Simulation summary

LuSeO3F (P-1), -0.5% biaxial strain parallel to (001) by r2SCAN -> maximum distance from O to its first-shell neighbors 1.733 Å, out-of-plane strain ε_⊥ for the (001) orientation -0.114 %
URuSb2 (P4/nmm) by PBEsol -> net magnetization 0.3 μB per atom